Calculations on the potassium bismuth ruthenium oxide KBiRu₂O₆ [P4/mmm, no. 123] with DFT (PBEsol) yield a density of 7.636 g cm⁻³, an avg. NN distance r_NN of 2.087 Å, a unit-cell edge length a of 3.970 Å, a unit-cell parameter c of 7.536 Å and a mean Bi-site bond distance (CN = 12) of 2.646 Å.
Calculations on C₅H₃Cl₂HgI₂Bi [C2/c, no. 15] with r²SCAN+D3(BJ) yield a density of 4.295 g cm⁻³, an avg. NN distance r_NN of 1.629 Å, a unit-cell edge length a of 31.81 Å, a unit-cell parameter b of 4.294 Å, a unit-cell parameter c of 20.35 Å and a β (conventional cell) of 117.5 degrees.
With r2SCAN meta-GGA, we obtain for intermetallic Ti₂TaAl [P4/mmm, no. 123] a density of 7.452 g cm⁻³, an avg. NN distance r_NN of 2.797 Å, a unit-cell edge length a of 3.293 Å, a unit-cell parameter c of 6.240 Å and a mean Ta-site bond distance (CN = 14) of 2.981 Å.
Calculations on Rb2CaSn2Se4 [C2/m] with HSE06 hybrid DFT yield a density of 4.323 g cm⁻³, an avg. NN distance r_NN of 2.857 Å, a unit-cell edge length a of 17.85 Å, a unit-cell parameter b of 4.213 Å, a unit-cell parameter c of 8.814 Å and a β (conventional cell) of 117.7 degrees.
Calculations on the titanium copper boride TiCuB [R3̄m, no. 166] with r2SCAN meta-GGA yield a density of 5.832 g cm⁻³, an avg. NN distance r_NN of 2.179 Å, a unit-cell edge length a of 2.982 Å, a unit-cell parameter c of 27.12 Å and a smallest separation between any copper atom and another atom of 2.489 Å.
Calculations on AuPd3 [Cmmm] with DFT (PBEsol) yield a density of 14.14 g cm⁻³, an avg. NN distance r_NN of 2.776 Å, a unit-cell edge length a of 5.564 Å, a unit-cell parameter b of 7.849 Å, a unit-cell parameter c of 2.776 Å and a mean Au-site bond distance (CN = 12) of 2.778 Å.
Calculations on CSe₄Y₅ [I4/m, no. 87] with r2SCAN meta-GGA yield a density of 5.674 g cm⁻³, an avg. NN distance r_NN of 2.659 Å, a unit-cell edge length a of 8.949 Å, a unit-cell parameter c of 5.645 Å and a mean Y-site bond distance (CN = 6) of 2.842 Å.
Calculations on C16H48Ge4Al2P2 [P-1] with HSE06+D3 yield a density of 1.476 g cm⁻³, an avg. NN distance r_NN of 1.196 Å, a unit-cell edge length a of 9.058 Å, a unit-cell parameter b of 9.353 Å, a unit-cell parameter c of 9.670 Å and a mean Al-site bond distance (CN = 2) of 1.971 Å.
Calculations on V3Re4 [R-3] with r2SCAN meta-GGA yield a density of 15.24 g cm⁻³, an avg. NN distance r_NN of 2.612 Å, a unit-cell edge length a of 11.36 Å, a unit-cell parameter c of 5.254 Å and a mean Re-site bond distance (CN = 8) of 2.630 Å.
With DFT (PBEsol), we obtain for AlCuGaLiSe₄ [Aem2, no. 39] a density of 4.531 g cm⁻³, an avg. NN distance r_NN of 2.410 Å, a unit-cell edge length a of 7.825 Å, a unit-cell parameter b of 7.819 Å and a unit-cell parameter c of 11.57 Å.
Measurements on Co2B (I4/mcm) find a density of 8100 kg/m³. With r2SCAN meta-GGA, we obtain for Co2B [Pnma] a density of 8.203 g cm⁻³, an avg. NN distance r_NN of 2.061 Å, a unit-cell edge length a of 5.156 Å, a unit-cell parameter b of 3.298 Å, a unit-cell parameter c of 6.128 Å and a smallest separation between any cobalt atom and another atom of 2.026 Å.
Calculations on CuAgSb2O4 [Pmn21] with r2SCAN meta-GGA yield a density of 6.763 g cm⁻³, an avg. NN distance r_NN of 2.031 Å, a unit-cell edge length a of 3.402 Å, a unit-cell parameter b of 5.437 Å, a unit-cell parameter c of 12.72 Å and a mean distance between the O site and its first-shell neighbors of 2.176 Å.
With r2SCAN meta-GGA, we obtain for CSi₂V₂Y₂ [C2/m, no. 12] a density of 4.879 g cm⁻³, an avg. NN distance r_NN of 2.281 Å, a unit-cell edge length a of 10.82 Å, a unit-cell parameter b of 3.809 Å, a unit-cell parameter c of 7.070 Å and a β (conventional cell) of 125.6 degrees.
With DFT (PBEsol), we obtain for the lithium samarium silver phosphide LiSmAg₂P₂ [P3̄m1, no. 164] a density of 6.928 g cm⁻³, an avg. NN distance r_NN of 2.614 Å, a unit-cell edge length a of 4.214 Å, a unit-cell parameter c of 6.779 Å and a mean Ag-site bond distance (CN = 7) of 2.623 Å.
Calculations on As₇BGa₆ [R3m, no. 160] with r2SCAN meta-GGA yield a density of 5.259 g cm⁻³, an avg. NN distance r_NN of 2.368 Å, a unit-cell edge length a of 3.930 Å, a unit-cell parameter c of 67.53 Å and a mean Ga-site bond distance (CN = 4) of 2.430 Å.
Calculations on MnRu2Co [I4/mmm] with DFT (PBEsol) (remark: not the ground state) yield a density of 11.01 g cm⁻³, an avg. NN distance r_NN of 2.552 Å, a unit-cell edge length a of 3.659 Å, a unit-cell parameter c of 7.117 Å and a mean Ru-site bond distance (CN = 12) of 2.564 Å.